Calculated properties

Calculations on a Ga atom (bonded to 5 O; 3.47 Å from the defect) at an O vacancy with one H 2.0 Å away (charge -1; as H on metal; the missing O was bonded to 3 Ga; the metals nearest to the vacant site are Ga at 1.2 Å, Ga at 1.5 Å, Ga at 2.9 Å, Ga at 3.3 Å and Ga at 3.5 Å) in a-GaZnO (Ga:Zn = 5:1) with r2SCAN meta-GGA (remark: not checked against measurements; a learned potential made the glass; metals trap two of the electrons; includes a lasting rearrangement of the glass; without the cell's charged background, about 0.2 eV higher per unit of positive charge; with the core hole its sign may differ) yield an initial-state Ga 1s binding-energy shift (relative to its element's mean in the defect-free film) of -0.12 eV and an initial-state Ga 1s binding-energy shift (relative to the same atom without the defect) of 0.42 eV.

With PBE0-D3(BJ)//ωB97X-D3(BJ), we obtain for gas-phase GeF(hmds) → GeF + hmds (hmds: bis(trimethylsilyl)amido) (remark: not checked against measurements) a bond dissociation energy at 0 K of 3.95 eV.

Calculations on a shorted capacitor of polar (Pca21) HfO2 (111) between Ru(0001) electrodes (6 cation planes thick, hcp Ru strained to fit the film, abrupt single-domain model, polarization counted from cubic fluorite, with 1/2 F added for each outermost cation at its top interface, polarized away from the top interface) with HSE06 band edges on the r2SCAN+rVV10 line-up (remark: this method missed its lab check) yield an electron barrier (interface that the polarization points away from) of 3.01 eV, an electron barrier (interface that the polarization points toward) of 2.79 eV, a hole barrier (interface that the polarization points away from) of 3.09 eV and a hole barrier (interface that the polarization points toward) of 3.32 eV.

Calculations on the Al_Si–Hf_Si pair in alpha-quartz SiO2 (charge 0, spin 1/2, about C1 symmetry, nucleus: Si with 4 O at 1.60 to 1.62 Å, 5.46 Å from the atom with the most spin) with r2SCAN on HSE06 geometries (remark: HSE06, which gave the structure, may spread the hole too far) yield a net spin on the atom (in its Voronoi cell) of 0.000 electrons.

Calculations on an O atom (neighbours Ga at 1.85 Å (which has 5 O), In at 2.10 Å (5 O), In at 2.15 Å (6 O), Zn at 2.38 Å (5 O)) in a-InGaZnO (In:Ga:Zn = 1:1:2) (pristine structure from quench run 5, 1 eV line broadening, absolute energy scale set by the measured peak of ZnO) with r2SCAN with a full core hole (remark: not checked against measurements; a learned potential made the glass) yield a peak cross-section of the O K-edge absorption (1st of 3 peaks) of 0.87 Mb, a peak cross-section of the O K-edge absorption (2nd of 3 peaks) of 1.18 Mb and a peak cross-section of the O K-edge absorption (3rd of 3 peaks) of 0.75 Mb.

With r2SCAN meta-GGA, we obtain for Pt on Al's site in YAl3N4 (space group Cm) (an ordered alloy, on the 2a site with 4 N neighbours at a mean 1.95 Å) a distance from the Pt atom to its nearest neighbour, N (charge +3) of 1.84 Å, a displacement of the Pt atom from the lattice site (charge +3) of 0.59 Å, a distance from the Pt atom to its nearest neighbour, N (charge +2) of 1.93 Å, a displacement of the Pt atom from the lattice site (charge +2) of 0.76 Å, a distance from the Pt atom to its nearest neighbour, N (charge 0) of 2.00 Å and a displacement of the Pt atom from the lattice site (charge 0) of 0.31 Å.

With LAK on r2SCAN geometries, we obtain for Pb-doped β-Ga2O3 (C2/m, 4.17% of Ga sites substituted, 1.6×10²¹ cm⁻³) (periodic supercell, dopant charge state q = 0, site next to 6 O, undoped r2SCAN cell parameters, site point group m, SOC not included) (remark: not checked against measurements; another form is close in energy, and other methods may prefer it) a calculated mean energy of the minority-spin impurity band in the gap (above the valence band edge) of 3.14 eV, a calculated bottom of the minority-spin impurity band in the gap (above the valence band edge) of 2.62 eV, a calculated top of the minority-spin impurity band in the gap (above the valence band edge) of 3.27 eV, a filling of the minority-spin impurity band in the gap of 0.0 %, a share on Pb of the minority-spin impurity band in the gap of 37 % and a share on Pb's neighbors of the minority-spin impurity band in the gap of 46 %.

Calculations on wurtzite-type Al0.75Sc0.25N doped with silicon on 4.17% of the cation sites and carbon on 4.17% of the anion sites (no applied stress, one quasirandom Al34Sc12Si2C2N46 supercell, lowest-energy route found for polarity inversion of 48 f.u., path unconstrained) with DFT (PBEsol) (remark: not checked against measurements) yield a switching barrier of 82.6 meV per formula unit.

Calculations on adsorbed cyclo-CH2CH2CH2CH2CH2 on the (111) surface of platinum with optB88-vdW//rev-vdW-DF2 (remark: the same calculation in rev-vdW-DF2 missed its lab check) yield an adsorption energy (negative if bound) of -0.73 eV and a formation energy (against CH4(g) and H2(g)) of 2.75 eV.

Calculations on the point defect Pd_Ti in rutile TiO2 (space group #136) (charge +1, spin 1/2, about C1 symmetry, nucleus: Ti with 6 O at 1.89 to 2.04 Å, 4.57 Å from the atom with the most spin) with HSE06 hybrid DFT (remark: a lower, rearranged state exists) yield a net spin on the atom (in its Voronoi cell) of 0.000 electrons.

With RPBE on r2SCAN+rVV10 geometries, we obtain for a shorted capacitor of polar (Pca21) Hf0.5Zr0.5O2 (001) between W(110) electrodes (8 cation planes thick, ordered alloy, bcc W strained to fit the film, abrupt single-domain model, polarization counted from cubic fluorite, with Sc in place of all the outermost cations and 1/2 O removed for each outermost cation at its top interface, at the top electrode) (remark: the same calculation in r2SCAN+rVV10 missed its lab check; includes any change in the interface's bonding) a change in the electron barrier on polarization switching (pointing away from the electrode minus toward it) of 1.46 eV.

With r2SCAN meta-GGA, we obtain for interstitial O near the interface of amorphous HfO2 on amorphous Al2O3 (0.1 Å into the amorphous Al2O3 from interface 2, bonded to 1 Al + 2 Hf + 1 O at charge 0, bonded to 1 Al + 2 Hf at charge -2) (remark: one site in one model; not converged with the cell's size; the same calculation in HSE06 missed its lab check) a transition level above valence band of amorphous HfO2 (0/-2) of 0.91 eV.

With r2SCAN meta-GGA, we obtain for the C-Cl pair (interstitial C and Cl on Mo's site) in Mo (space group Im-3m) (108-site supercell, 3.83 Å apart, sharing no host neighbours, C beside 6 Mo) (remark: not checked against measurements; the interaction reaches far, so further shells and periodic images may matter) a binding energy (positive if they attract) of 0.287 eV.

With harmonic transition-state theory on rev-vdW-DF2, we obtain for SiH2OC(CH3)(CHC(CH3)(O))* → SiHOC(CH3)(CHC(CH3)(O))* + H* on Ir(100) (remark: this method missed its lab check on barriers; the saddle is mainly another motion than the bond's breaking) a log10 of the forward rate constant in s⁻¹ (200 °C) of 10.9, a log10 of the forward rate constant in s⁻¹ (300 °C) of 11.3, a log10 of the forward rate constant in s⁻¹ (400 °C) of 11.6 and a log10 of the backward rate constant in s⁻¹ (300 °C, per site at unit coverages) of 0.6.

With DFT (PBEsol), we obtain for randomly distributed substitutional Ar on Al sites in tetragonal Al2Cu (space group #140) (2.9 defects per 100 lattice sites, i.e. 4% of the Al sublattice) (remark: many defects may have changed form on relaxing) a root-mean-square displacement of the atoms from their lattice sites of 0.21 Å and a largest principal strain against the perfect crystal at equal volume (in any cell, uncertain by up to 2 points) of 0.8 %.

With RPBE//r2SCAN+rVV10, we obtain for the ligand transfer Cl* + HBr → Br* + HCl, which hands Br to a top Hf atom (originally bonded to 4 O and 3 Cl) on chlorinated monoclinic HfO2(-111), with 9.2 Cl per nm² (1.31 nm² cell) (remark: r2SCAN+rVV10 missed its lab check on barriers; a lower path may exist; includes the strain of a crowded layer) an activation barrier (from the adsorbed state) of 1.58 eV, a transition-state energy (relative to the separated reactants) of 1.62 eV and an overall barrier (largest rise from any state to a later one, desorption included) of 1.62 eV.

With binary-encounter-Bethe (BEB) theory on Hartree-Fock orbitals with an ωB97M-V threshold, we obtain for gaseous SiH3(OCH2CF3) (name: (2,2,2-trifluoroethoxy)silane) (remark: this method missed its lab check) a peak total electron-impact ionization cross section of 11.1 Å².

Calculations on the SiF3-SiH(SiH3)2 + HO2⁻ reaction in water (Si–Si bond oxidation, silicon cluster model) (3 additional explicit waters, etchant concentration 1 mol L⁻¹, via a stepwise oxidation mechanism, not the lowest route located) with ωB97M-V/SMD//B3LYP-D4 (remark: this method missed its lab check; rough, as a constrained structure stands in for a saddle) yield a Gibbs energy barrier at 25 °C (largest rise from the reactants or any minimum reached first) of 44.6 kJ/mol.

Calculations on a 3-atom Pd cluster on bare ZrN(100) (lowest form found, unreacted with the surface) with r2SCAN+rVV10 (remark: this method missed its lab check; this method wrongly makes the bulk metal magnetic; the flat form isn't level) yield an energy per atom relative to the bulk metal of 0.66 eV.

With r2SCAN+rVV10, we obtain for initially bare Rh(100), after adsorbing 20.9 Cl per nm² (1.15 nm² cell) (remark: a rebuilt layer, which a real surface needn't reach; its electronic state is in doubt; r2SCAN+rVV10's magnetism here may be an artefact) a number of broken back bonds in the cell of 44.

With RPBE on r2SCAN geometries, we obtain for vacancy-mediated Re diffusion in hexagonal WC (space group #187) (substitutional on the W site, paired with V_W) (remark: the same calculation in r2SCAN missed its lab check) an activation energy of diffusion at a fixed vacancy concentration of 3.89 eV.

Calculations on MoCl5 adsorbed on the Si-terminated Mo3Si(110) surface pre-covered by 17.7 Mo nm⁻² (A = 1.35 nm²) with rev-vdW-DF2 (remark: an adsorbed state may be short-lived; it may split as it lands) yield a net Bader charge on the adsorbate of -1.88 e, a work function change on adsorption of 0.82 eV and a highest harmonic wavenumber of the adsorbate of 319 cm-1.

Calculations on a Zn atom (bonded to 4 O and 1 H; to 4 O without the defect; 1.94 Å from the defect) at an O vacancy with one H 3.9 Å away (charge -1; as H on metal; the missing O was bonded to 1 In and 2 Ga; the metals nearest to the vacant site are In at 1.4 Å, Ga at 1.7 Å, Zn at 2.2 Å, Ga at 2.8 Å and Zn at 3.6 Å) in a-InGaZnO (In:Ga:Zn = 1:2:1) with LAK on r2SCAN geometries (remark: such values missed their lab check; a learned potential made the glass; metals trap two of the electrons, and in HSE06 such forms are almost never as stable as charge +1) yield a quadrupole coupling C_Q of ⁶⁷Zn of -5.7 MHz.

Calculations on a Ga atom (with a share of the trapped electrons; neighbours O at 1.90, 1.91, 2.07 and 2.12 Å; nearest metal Ga at 2.60 Å; 1.85 Å from the defect) at an O vacancy holding one H (charge -1; as H on metal; the missing O was bonded to 1 In and 2 Ga; nearest metals Ga at 1.8 Å, Ga at 2.0 Å, In at 2.4 Å, Ga at 2.8 Å and In at 3.1 Å) in amorphous In-Ga oxide (In:Ga = 2:1) with r2SCAN meta-GGA (remark: such values missed their lab check; a learned potential made the glass; it may ionize in a larger cell; metals trap two of the electrons, and in HSE06 such forms are almost never as stable as charge +1) yield a quadrupole coupling C_Q of ⁷¹Ga of -21.1 MHz and a field-gradient asymmetry η of 0.37.